Simulation summary

Calculations on a zero-bias junction of w-Zn0.67Mg0.33O(0001) with Al-terminated CoAl(001) on both sides (N = 8 cation planes, zigzag-chain ordering of the minority cation, CoAl (CsCl type) strained to the film, monodomain) with r²SCAN+rVV10 (remark: not checked against measurements) yield a lower principal strain of the electrode to fit the film (positive if tensile) of -0.5 % and a higher principal strain of the electrode to fit the film (positive if tensile) of 3.5 %.
With CCSD(T)//ωB97X-D3(BJ), we obtain for the gas-phase ligand-exchange reaction MoH3Cl + SiH4 → MoH4 + SiH3Cl (remark: not checked against measurements) a reaction enthalpy at 298 K of 77.4 kJ/mol.